{"formula": "Hf₃ZrSe₅Te₃", "sg": "P1", "xc": "r2SCAN+D3(BJ)", "computed E_gap (HOMO-LUMO) [eV]": 0.000}